Simulation summary

| Formula | Case | Functional | Remark | Result |
|---|---|---|---|---|
| bare Ru(10-10) | ordered monolayer of the phosphonic acid C12H27O3P (R-PO(OH)2 → RPO3H* + ½ H2, R = dodecyl), 4.36 molecules per nm², 1 per cell | BEEF-vdW on rev-vdW-DF2 geometries | this kind of calculation missed its lab check; such changes were mostly too negative | change in work function on coating -1.34 eV |
| clean Al(111) | ordered monolayer of the phosphonic acid C11H26NO3P (R-PO(OH)2 → RPO3H* + ½ H2, R = 11-aminoundecyl), 4.15 molecules per nm², 2 per cell | optB88-vdW on rev-vdW-DF2 geometries | this kind of calculation missed its lab check; such changes were mostly too negative; noisy by about 0.05 eV; a thicker slab binds a little more weakly | change in work function on coating -2.09 eV |
| bare Pt(111) | ordered monolayer of the sulfonic acid C12H26O3S (R-SO3H → RSO3* + ½ H2, R = dodecyl), 5 molecules per nm², 1 per cell | BEEF-vdW on rev-vdW-DF2 geometries | this kind of calculation missed its lab check; such changes were mostly too negative; includes a rearrangement of the surface | change in work function on coating -2.25 eV |
| H-passivated Ge(100)-2×1 surface with H–Ge–Ge–H dimers | ordered monolayer of the alkene C14H12 (Ge-H* + R-CH=CH2 → Ge-CH2CH2R*, R = biphenyl-4-yl), 3.13 molecules per nm², 2 per cell | BEEF-vdW on rev-vdW-DF2 geometries | this kind of calculation missed its lab check; such changes were mostly too negative | change in work function on coating (the step in the vacuum level, with no band bending) -0.56 eV |
| bare rutile SnO2(110) | ordered monolayer of the sulfonic acid C8H18O3S (R-SO3H → RSO3* + H*, R = octyl, H* on a surface anion), 4.66 molecules per nm², 2 per cell | rev-vdW-DF2 | this kind of calculation missed its lab check; sensitive to the slab's thickness; such changes were mostly too negative; not every molecule is bonded to the surface | change in work function on coating (the step in the vacuum level, with no band bending) -0.77 eV |
| bare RuAl(110) | ordered monolayer of the phosphonic acid C6H6F9O3P (R-PO(OH)2 → RPO3H* + ½ H2, R = 1H,1H,2H,2H-perfluorohexyl), 3.19 molecules per nm², 2 per cell | optB88-vdW on rev-vdW-DF2 geometries | this kind of calculation missed its lab check; r2SCAN+rVV10's magnetism here may be an artefact; such changes were mostly too negative; noisy by about 0.05 eV | change in work function on coating -0.17 eV |
| bare θ-TaN(0001), ending in Ta | ordered monolayer of the carboxylic acid C13H26O2 (R-COOH → RCOO* + ½ H2, R = dodecyl), 3.84 molecules per nm², 2 per cell | optB88-vdW on rev-vdW-DF2 geometries | this kind of calculation missed its lab check; such changes were mostly too negative; noisy by about 0.05 eV; a carboxylate has bent over, and binds through its carbon too | change in work function on coating -2.31 eV |
| bare (100)-oriented MgO surface | ordered monolayer of the phosphonic acid C10H6F17O3P (R-PO(OH)2 → RPO3H* + H*, R = 1H,1H,2H,2H-perfluorodecyl, H* on a surface anion), 2.84 molecules per nm², 1 per cell | optB88-vdW on rev-vdW-DF2 geometries | this kind of calculation missed its lab check; such changes were mostly too negative | change in work function on coating (the step in the vacuum level, with no band bending) 1.12 eV |
| clean alpha-Al2O3 (0001) | ordered monolayer of the carboxylic acid C12H22O2 (R-COOH → RCOO* + H*, R = undec-10-enyl, H* on a surface anion), 3.41 molecules per nm², 2 per cell | BEEF-vdW on rev-vdW-DF2 geometries | this kind of calculation missed its lab check; such changes were mostly too negative | change in work function on coating (the step in the vacuum level, with no band bending) -0.56 eV |
| clean Co(0001) | ordered monolayer of the alcohol C10H5F17O (R-OH → RO* + ½ H2, R = 1H,1H,2H,2H-perfluorodecyl), 3.81 molecules per nm², 2 per cell | rev-vdW-DF2 | this kind of calculation missed its lab check; such changes were mostly too negative | change in work function on coating 0.29 eV |
| bare (100)-oriented TiN surface | ordered monolayer of the sulfonic acid C4H10O3S (R-SO3H → RSO3* + ½ H2, R = butyl), 3.74 molecules per nm², 1 per cell | rev-vdW-DF2 | this kind of calculation missed its lab check; such changes were mostly too negative | change in work function on coating 1.07 eV |
| clean Ir(111) | ordered monolayer of the alkyne C10H18 (R-C≡CH → RCC* + ½ H2, R = octyl), 5.24 molecules per nm², 1 per cell | optB88-vdW on rev-vdW-DF2 geometries | this kind of calculation missed its lab check; such changes were mostly too negative; noisy by about 0.05 eV | change in work function on coating -2.55 eV |
| bare tetragonal SrTiO3(001), TiO2-ended | ordered monolayer of the alcohol C18H38O (R-OH → RO* + H*, R = octadecyl, H* on a surface anion), 4.95 molecules per nm², 3 per cell | BEEF-vdW on rev-vdW-DF2 geometries | this kind of calculation missed its lab check; such changes were mostly too negative; protons moved, so the layer isn't quite the equation's product | change in work function on coating (the step in the vacuum level, with no band bending) -0.86 eV |
| clean Ni(111) | ordered monolayer of the carboxylic acid C7HF5O2 (R-COOH → RCOO* + ½ H2, R = pentafluorophenyl), 2.75 molecules per nm², 1 per cell | r2SCAN+rVV10 on rev-vdW-DF2 geometries | this kind of calculation missed its lab check; such changes were mostly too negative | change in work function on coating 0.22 eV |
| bare CoSi2(111), ending in a Si-Co-Si trilayer | ordered monolayer of the thiol C6H6S (R-SH → RS* + ½ H2, R = phenyl), 3.28 molecules per nm², 2 per cell | optB88-vdW on rev-vdW-DF2 geometries | this kind of calculation missed its lab check; such changes were mostly too negative; noisy by about 0.05 eV | change in work function on coating -1.43 eV |
| clean Ti(0001) | ordered monolayer of the thiol C6H6S (R-SH → RS* + ½ H2, R = phenyl), 4.49 molecules per nm², 2 per cell | optB88-vdW on rev-vdW-DF2 geometries | this kind of calculation missed its lab check; r2SCAN+rVV10's magnetism here may be an artefact; such changes were mostly too negative; noisy by about 0.05 eV; a ring has leant over, and binds through its carbons; without spin, though the layer may be magnetic | change in work function on coating -1.67 eV |
| bare (110)-oriented RuO2 surface | ordered monolayer of the sulfonic acid C8H18O3S (R-SO3H → RSO3* + H*, R = octyl, H* on a surface anion), 2.55 molecules per nm², 1 per cell | r2SCAN+rVV10 on rev-vdW-DF2 geometries | this kind of calculation missed its lab check; r2SCAN+rVV10's magnetism here may be an artefact; such changes were mostly too negative; without spin, though the layer may be magnetic | change in work function on coating -0.99 eV |
| bare (001) surface of the monoclinic polymorph of HfO2 | ordered monolayer of the carboxylic acid C13H10O2 (R-COOH → RCOO* + H*, R = biphenyl-4-yl, H* on a surface anion), 2.53 molecules per nm², 2 per cell | optB88-vdW on rev-vdW-DF2 geometries | this kind of calculation missed its lab check; such changes were mostly too negative; the surface may rebuild to a lower form; includes a rearrangement of the surface | change in work function on coating (the step in the vacuum level, with no band bending) -1.88 eV |
| bare monoclinic WO3(001) | ordered monolayer of the phosphonic acid C11H26NO3P (R-PO(OH)2 → RPO3H* + H*, R = 11-aminoundecyl, H* on a surface anion), 3.69 molecules per nm², 2 per cell | BEEF-vdW on rev-vdW-DF2 geometries | this kind of calculation missed its lab check; such changes were mostly too negative; protons moved, so the layer isn't quite the equation's product | change in work function on coating (the step in the vacuum level, with no band bending) -1.72 eV |
| bare β-Ga2O3(010) | ordered monolayer of the alcohol C12H26O (R-OH → RO* + H*, R = dodecyl, H* on a surface anion), 4.37 molecules per nm², 3 per cell | r2SCAN+rVV10 on rev-vdW-DF2 geometries | this kind of calculation missed its lab check; such changes were mostly too negative | change in work function on coating (the step in the vacuum level, with no band bending) -1.79 eV |
| bare anatase TiO2(101) | ordered monolayer of the phosphonic acid C7H9O3P (R-PO(OH)2 → RPO3H* + H*, R = benzyl, H* on a surface anion), 5.17 molecules per nm², 2 per cell | rev-vdW-DF2 | this kind of calculation missed its lab check; such changes were mostly too negative; protons moved, so the layer isn't quite the equation's product | change in work function on coating (the step in the vacuum level, with no band bending) -1.24 eV |
| clean wurtzite ZnO(10-10) slab | ordered monolayer of the carboxylic acid C5H10O2 (R-COOH → RCOO* + H*, R = butyl, H* on a surface anion), 3.98 molecules per nm², 2 per cell | rev-vdW-DF2 | this kind of calculation missed its lab check; such changes were mostly too negative | change in work function on coating (the step in the vacuum level, with no band bending) -0.56 eV |
| clean Cu(100) | ordered monolayer of the alcohol C4H10O (R-OH → RO* + ½ H2, R = butyl), 5.26 molecules per nm², 2 per cell | optB88-vdW on rev-vdW-DF2 geometries | this kind of calculation missed its lab check; such changes were mostly too negative; noisy by about 0.05 eV | change in work function on coating -1.25 eV |
| clean Nb(110) | ordered monolayer of the thiol C10H5F17S (R-SH → RS* + ½ H2, R = 1H,1H,2H,2H-perfluorodecyl), 3.72 molecules per nm², 2 per cell | optB88-vdW on rev-vdW-DF2 geometries | this kind of calculation missed its lab check; such changes were mostly too negative; noisy by about 0.05 eV | change in work function on coating 0.19 eV |
| bare WC(0001), ending in W | ordered monolayer of the phosphonic acid C12H27O3P (R-PO(OH)2 → RPO3H* + ½ H2, R = dodecyl), 3.9 molecules per nm², 2 per cell | r2SCAN+rVV10 on rev-vdW-DF2 geometries | this kind of calculation missed its lab check; such changes were mostly too negative | change in work function on coating -2.90 eV |
| bare ZrN(100) | ordered monolayer of the carboxylic acid C11H5F17O2 (R-COOH → RCOO* + ½ H2, R = 1H,1H,2H,2H-perfluorodecyl), 3.82 molecules per nm², 2 per cell | rev-vdW-DF2 | this kind of calculation missed its lab check; such changes were mostly too negative | change in work function on coating 2.12 eV |
| bare Ta(110) | ordered monolayer of the carboxylic acid C7HF5O2 (R-COOH → RCOO* + ½ H2, R = pentafluorophenyl), 3.26 molecules per nm², 2 per cell | rev-vdW-DF2 | this kind of calculation missed its lab check; such changes were mostly too negative; a carboxylate has bent over, and binds through its carbon too | change in work function on coating 0.01 eV |
| bare Re(0001) | ordered monolayer of the thiol C10H5F17S (R-SH → RS* + ½ H2, R = 1H,1H,2H,2H-perfluorodecyl), 3.05 molecules per nm², 1 per cell | optB88-vdW on rev-vdW-DF2 geometries | this kind of calculation missed its lab check; such changes were mostly too negative; noisy by about 0.05 eV | change in work function on coating -0.20 eV |